Simulation summary

Si₀.₅Ge₀.₅(100)-2×1 with one H saturating the dangling bond of each dimer atom, etch step (*Ge)(*Si)Ge(OH)2 + H2O(g) + H2O(g) → (*Si)Ge(OH)3 + *GeH + H2O(g) (H2O breaking the Ge-Ge back bond, with a second H2O as the proton's relay; once the site has reacted with 1 H2O), the Ge whose 2.44 Å bond is severed, initially bonded to O (1.79, 1.80 Å), Si (2.40 Å) and Ge (2.44 Å), simulation cell of 1.22 nm² by r2SCAN+rVV10 (remark: not checked against measurements; one random arrangement of the alloy) -> pre-reaction coadsorption energy of the two molecules (negative values indicate binding) -1.10 eV, energy of the separated products relative to the separated reactants 0.23 eV, energy change on forming the adsorbed products from the separated reactants -0.27 eV, desorption energy of the gas-phase product 0.50 eV
AlN (aluminum nitride), (S_{N}–Ga_{Al}) defect complex, charge 0, spin 1/2, about Cs symmetry, nucleus: Al with 4 N at 1.87 to 1.90 Å, 4.93 Å from the atom with the most spin, mean of 2 alike by r2SCAN on HSE06 geometries -> e²qQ/h of ²⁷Al 2.21 MHz, Voronoi spin population of the atom 0.009 electrons
CoSi2 (Fm-3m), Os migration by the vacancy mechanism, on Co's site, paired with a vacancy of Co by PBEsol on r2SCAN geometries (remark: the same calculation in r2SCAN missed its lab check; an upper bound) -> Ea for diffusion at constant cv 2.07 eV
fully dehydroxylated α-quartz SiO₂(0001) face with surface siloxane bridges, C atom (bonded to 3 H and C; one of 2 alike) of intact adsorbed AlMe2(OiPr), adsorbed at an areal density of 0.70/nm² by HSE06 ΔSCF on r2SCAN+rVV10 geometries (remark: not checked against measurements) -> C 1s binding energy shift relative to C bonded to 3 H and C in gas-phase AlMe2(OiPr) 0.29 eV
HfO₂:Sr (Pca2₁, 3.12% cation-site substitution, 1.56% of O sites vacant for charge balance), (001) thin film, in-plane biaxial strain +2%, one Hf₃₁SrO₆₃ quasirandom supercell, homogeneous ferroelectric switching along the Pbcm path in which O²⁻ penetrates the cation planes by r2SCAN+rVV10 (remark: not checked against measurements) -> polarization reversal barrier 164.9 meV per formula unit, end-point energy difference of the switching path (final minus initial) at fixed dopant arrangement 0.0 meV per formula unit, half the switched polarization along c 68.9 μC/cm²
the reaction Ti(N(CH3)2)Cl2* → Ti(N(CH3)2)Cl* + Cl* on Si/Ti-terminated C54-TiSi2(131) (axes a < b < c) by r2SCAN+rVV10//rev-vdW-DF2 (remark: the same calculation in rev-vdW-DF2 missed its lab check) -> reaction barrier measured from the adsorbed reactant 0.95 eV
MFM capacitor at V = 0 (film: Pca21 ZrO₂ (001), both electrodes: Mo (110)), 8 cation planes thick, bcc Mo strained to fit the film, abrupt single-domain model, polarization counted from cubic fluorite, with 1/2 N added for each outermost cation at its top interface, polarized toward the top interface, at the interface that the polarization points toward by r2SCAN+rVV10 (remark: not checked against measurements; the film reconstructed here) -> height of the first electrode layer above the film's outermost cations 2.71 Å, electrode rumpling (first atomic layer) 0.29 Å, areal Bader charge density of the nearer half of the electrode 5.08 e/nm², Bader atomic charge averaged over the film's outermost N atoms -1.43 e, Bader atomic charge averaged over the film's outermost O atoms -1.27 e, height of the film's outermost N atom relative to its last cation plane 1.50 Å
monoclinic HfO₂(1̄11), hydroxylated with 2.3 nm⁻² terminal OH, 2.3 nm⁻² bridging OH and 2.3 nm⁻² H₂O, reaction O-H* + AlMe2(OiPr) → O-AlMe(OiPr)* + CH4 (first ligand exchange), 1.31 nm² simulation cell by r2SCAN+rVV10 -> product-state bond length of the newly formed Al–O bond 1.74 Å